Calculated properties

compound; space group; case; functional; remark; ⁶⁹Ga isotropic hyperfine coupling [MHz]; axial hyperfine coupling constant b of ⁶⁹Ga (with A∥ = a + 2b) [MHz]
alpha-quartz SiO2; -; Ga-on-Si substitution adjacent to a N-on-O substitution, charge 0, spin 1, about C1 symmetry, nucleus: Ga with 3 O at 1.76 to 1.77 Å and 1 N at 2.00 Å, part of the defect, 2.0 Å from the atom with the most spin; PBEsol on HSE06 geometries; the isotropic part lacks core polarization; -48.3; 1.13
β-Ga2O3; C2/m, #12; Mn-on-Ga substitution, charge 0, spin 2, on the Ga site with 6 O at a mean 2.00 Å, about C1 symmetry, nucleus: Ga with 4 O at 1.83 to 1.87 Å, 3.31 Å from the atom with the most spin; PBEsol on HSE06 geometries; the isotropic part lacks core polarization; 12.9; 0.78
wurtzite GaN; -; Ga monovacancy adjacent to a F interstitial defect, charge +1, spin 3/2, about C3v symmetry, nucleus: Ga with 4 N at 1.94 to 1.96 Å, 4.71 Å from the atom with the most spin, mean of 6 alike; PBEsol on HSE06 geometries; "a state with opposed spins is lower; the ground state is unsure; the isotropic part lacks core polarization"; 1.54; 0.94
InGaZnO4; P2/m, #10; Ga monovacancy, Ga and Zn ordered in rows, charge -2, spin 1/2, about Cs symmetry, nucleus: Ga with 5 O at 1.81 to 2.15 Å, 2.15 Å from the atom with the most spin; PBEsol on HSE06 geometries; "this charge is never the stable one; a lower, rearranged state exists; the state is in doubt; the isotropic part lacks core polarization"; -39.3; 0.25